First-principles data

Bi3SCl7 (space group P3m1); r2SCAN+rVV10; formation enthalpy -1.08 eV per atom
PbHg2S2Br2 (space group I2_12_12_1), temperature: 300; Boltzmann equation in PET-MAD, on a structure that the potential relaxed and DFT didn't; Tr(κL)/3 at 300 K (BTE, ML interatomic potential) 0.32 W m-1 K-1; largest eigenvalue of the κl tensor at 300 K (MLIP + BTE) 0.36 W m-1 K-1; min. principal κL (300 K, BTE, MLIP) 0.30 W m-1 K-1; max-to-min anisotropy ratio of the phonon thermal conductivity at 300 K from BTE calculations with a machine-learned force field 1.19; isotopically pure mean κL at 300 K (MLIP, BTE) 0.33 W m-1 K-1; mean frequency-normalised phonon linewidth at 300 K from MLIP-based Boltzmann transport 6.4 %
2H graphite (carbon); r2SCAN+rVV10; −Re(ε)/Im(ε) at a wavelength of 633 nm 0.00; reflectance at 633 nm 25 %
Ba4Pd5Si3 (space group R3); r2SCAN, from the Fermi surface; mean plasma frequency 2.24 eV